Computed values

| Compound | System | Theory | Remark | Quadrupole coupling eQVzz/h of ¹²¹Sb [MHz] | Net spin on the atom (in its Voronoi cell) [electrons] |
|---|---|---|---|---|---|
| beta-Si3N4 | Sb replacing N, charge +1, spin 1/2, on the N site with 3 Si at a mean 1.74 Å, about Cs symmetry, nucleus: Sb with 3 Si at 2.41 to 2.61 Å and 2 N at 2.69 Å, part of the defect and with the most spin | DD-PBE0 on HSE06 geometries | this charge is never the stable one | -422 | 0.361 |